Calculated properties

Hf2TiSSe5 [Cm], at 3 GPa by LDA => density of states N(E) averaged over approximately EF ± 0.2 eV 0.185 states/eV per atom
Zn₂CdSe₂Te [Cmc2₁, orthorhombic] by r2SCAN-L => volume per atom 26.6 Å³/atom